Simulation summary

Zr2MnZn (P4/mmm) by PET-OMat-S (machine-learned potential) -> shear modulus (Hill average) 47.30 GPa, Young's modulus (Hill average) 126.2 GPa, elastic constant C11 193.2 GPa, elastic constant C12 86.08 GPa, elastic constant C13 100.1 GPa, elastic constant C33 184.4 GPa
La2NiCu (Fm-3m) by SevenNet-0 (machine-learned potential) -> shear modulus (Hill average) 9.37 GPa, Young's modulus (Hill average) 26.75 GPa, energy relative to the P21/m structure 54.39 meV/atom, Poisson's ratio (Hill average) 0.427, longitudinal speed of sound in a polycrystal 3.190 km/s, transverse speed of sound in a polycrystal 1.138 km/s
MnCo4Ni4 (I4/mmm) by MEAM (force field) -> shear modulus (Hill average) 78.99 GPa, Young's modulus (Hill average) 208.8 GPa, elastic constant C11 318.8 GPa, elastic constant C12 114.4 GPa, elastic constant C13 154.4 GPa, elastic constant C33 270.8 GPa
NiCr2TiO6 (R3) by rigid-ion Morse (force field) -> shear modulus (Hill average) 107.0 GPa, Young's modulus (Hill average) 274.9 GPa, elastic constant C11 368.0 GPa, elastic constant C12 150.1 GPa, elastic constant C13 134.3 GPa, elastic constant C33 340.2 GPa
MgRu4Ga3 (R-3m) by PET-OMat-S (machine-learned potential) -> shear modulus (Hill average) 69.59 GPa, Young's modulus (Hill average) 183.5 GPa, elastic constant C11 280.7 GPa, elastic constant C12 130.9 GPa, elastic constant C13 96.22 GPa, elastic constant C33 307.7 GPa
AgAl2Se4 (P-42m), on the lattice of AgAl2Te4 by MACE-MPA-0 (machine-learned potential) -> shear modulus (Hill average) 13.12 GPa, Young's modulus (Hill average) 31.13 GPa, elastic constant C11 30.88 GPa, elastic constant C12 11.66 GPa, elastic constant C13 9.60 GPa, elastic constant C33 26.01 GPa
PuAsTe (P4/nmm) by SevenNet-l3i5 (machine-learned potential) (remark: doubtful: it relaxed to a cell whose proportions differ from the given one's by over 8%) -> shear modulus (Hill average) 29.04 GPa, Young's modulus (Hill average) 76.39 GPa, elastic constant C11 111.4 GPa, elastic constant C12 67.54 GPa, elastic constant C13 36.82 GPa, elastic constant C33 117.4 GPa
Mg7Cd (P-6m2) by MACE-MPA-0 (machine-learned potential) -> shear modulus (Hill average) 18.32 GPa, Young's modulus (Hill average) 47.39 GPa, elastic constant C11 61.79 GPa, elastic constant C12 27.81 GPa, elastic constant C13 23.74 GPa, elastic constant C33 69.93 GPa